r2SCAN gives NaCl-type ILi a formation energy from the elements of -1.50 eV per atom. As measured, it has a formation enthalpy of -271 kJ/mol (cubic).
AM05 gives an Ag_Ca center in brownmillerite-type Al2Ca2O5 (1 in every 8 substituted) a net spin magnetic moment per cell of 1 μB and a maximum spin magnetic moment on a single atom of 0.352 μB.
PBEsol gives tantalum niobium nickel silicide (TaNbNi2Si2) (Pmn2_1, no. 31) a density of states N(E) averaged over approximately EF ± 0.4 eV of 0.586 states/eV per atom, a polycrystalline shear modulus in the Voigt-Reuss-Hill approximation of 104.8 GPa, an E_Hill of 273.1 GPa, a frequency of the highest optical mode at Γ in the computed cell of 429.1 1/cm, a mixing energy relative to NbNiSi and TaNiSi in the Pnma structure of -1.070 meV atom⁻¹ and a ν_VRH of 0.302.
HSEsol gives yttrium osmium nickel germanide (Y2OsNiGe4) (Pm, no. 6) a calculated energy band gap of 0.00 eV.
N12 gives Ta3Ru3GeSi2 (P-62m) a density of states N(E) averaged over approximately EF ± 0.4 eV of 0.647 states/eV per atom.
r2SCAN gives a N_O center (next to 1 Nb and 2 V) in vanadium niobium oxide (VNbO4) (I-4m2, no. 119) (1 in every 20 substituted) a degree of spin polarisation around EF of 75.58 %, a net spin magnetic moment per cell of 6.555 μB and a maximum spin magnetic moment on a single atom of 1.615 μB.
MS2 predicts that a neutral Zr_Hf center in hafnium zirconium oxide (HfZrO4) (I4_1/a, no. 88) (24-atom simulation cell) has a calculated largest spacing between adjacent energy levels near the Fermi level of 4.527 eV and a calculated gap between the highest occupied and lowest unoccupied levels of 4.527 eV.
HSE06 predicts that magnesium mercury selenide (MgHgSe2) (P1, no. 1) has a calculated largest spacing between adjacent energy levels near the Fermi level of 1.709 eV and a calculated gap between the highest occupied and lowest unoccupied levels of 1.709 eV.
HSE06 gives a Sn_Nb center in A15 Nb3Si (1 in every 24 substituted) a density of states N(E) averaged over approximately EF ± 0.4 eV of 0.633 states/eV per atom.
LDA predicts that a neutral v_C center (site 1 of 9) in C9Ge5Si2 (Pm, no. 6) (32-atom simulation cell) has a density of states N(E) averaged over approximately EF ± 0.4 eV of 0.169 states/eV per atom.
PBEsol gives Tl2O6BrCl (R3m) a CBM effective mass of 0.85 mₑ.
optB88-vdW predicts that an Ag_Sr center in strontium copper oxide (Sr2Cu3O5) (Cmmm, no. 65) (1 in every 8 substituted) has a density of states N(E) averaged over approximately EF ± 0.4 eV of 0.324 states/eV per atom.
r2SCAN gives a Co_Nb center in intermetallic NbAu2 (P6/mmm, no. 191) (1 in every 9 substituted) (remark: doubtful) a substitution energy E_sub of 1.97 eV.
PBEsol+SOC gives a neutral v_Ce center in cerium aluminum germanide (CeAl2Ge2) (P-3m1, no. 164) (30-atom simulation cell) (remark: doubtful) a density of states N(E) averaged over approximately EF ± 0.4 eV of 1.431 states/eV per atom, a net spin magnetic moment per cell of 4.071 μB, a maximum spin magnetic moment on a single atom of 0.690 μB and a highest atom-resolved orbital moment mL in absolute value of 0.594 μB.
LAK gives a Se_S center (site 1 of 3) in wurtz-stannite Ag2CdS4Si (1 in every 16 substituted) (remark: doubtful: it includes the strain energy of another functional's geometry) a substitution energy E_sub of 0.45 eV.
PBEsol predicts that a Se_P center (9-fold site) in manganese ruthenium zinc phosphide (Mn3Ru3ZnP4) (P-6m2, no. 187) (1 in every 12 substituted) has a density of states N(E) averaged over approximately EF ± 0.4 eV of 0.662 states/eV per atom, a degree of spin polarisation around EF of -4.85 %, a net spin magnetic moment per cell of 12.53 μB and a maximum spin magnetic moment on a single atom of 1.493 μB.